{"compound": "CaNi2F6", "space_group": "Pbcn", "system": "(210)-oriented surface", "method": "DFT-r2SCAN", "surface energy γ [J m⁻²]": 0.73}
{"compound": "Sc6Pd7Al16", "space_group": "Fm-3m", "system": "(110)-oriented surface", "method": "r2SCAN+rVV10", "surface energy γ [J m⁻²]": 1.65}
{"compound": "SrAg2SiS4", "space_group": "I-42m", "system": "(001)-oriented surface", "method": "DFT-r2SCAN", "surface energy γ [J m⁻²]": 0.40}
{"compound": "B6As (boron subarsenide)", "space_group": "R-3m", "system": "(0001)-oriented surface", "method": "DFT-r2SCAN", "remark": "may be polar", "surface energy γ [J m⁻²]": 2.89}
{"compound": "LiNi3O4", "space_group": "C2/m", "system": "(20-1)-oriented surface", "method": "r2SCAN+U+rVV10", "surface energy γ [J m⁻²]": 1.18}
{"compound": "LaMg2ZnP3", "space_group": "P63/mmc", "system": "(20-21) surface", "method": "DFT-r2SCAN", "remark": "may be polar", "surface energy γ [J m⁻²]": 0.87}
{"compound": "In31TcTe16S32", "space_group": "P1", "system": "(100)-oriented surface", "method": "r2SCAN+rVV10", "remark": "may be polar", "surface energy γ [J m⁻²]": 0.53}
{"compound": "Ho3GaS6", "space_group": "Cmc2_1", "system": "(021)-oriented surface", "method": "DFT-r2SCAN", "surface energy γ [J m⁻²]": 0.63}
{"compound": "MgHf3N4", "space_group": "Cmmm", "system": "(021)-oriented surface", "method": "DFT-r2SCAN", "surface energy γ [J m⁻²]": 1.59}
{"compound": "KBaGdMo3O12", "space_group": "C2", "system": "(42-1)-oriented surface", "method": "DFT-r2SCAN", "surface energy γ [J m⁻²]": 0.55}
{"compound": "LiMgCuAl", "space_group": "F-43m", "system": "(110) surface", "method": "DFT-r2SCAN", "surface energy γ [J m⁻²]": 0.91}
{"compound": "YRh3", "space_group": "P6_3/mmc", "system": "(10-10)-oriented surface", "method": "r2SCAN+rVV10", "surface energy γ [J m⁻²]": 2.24}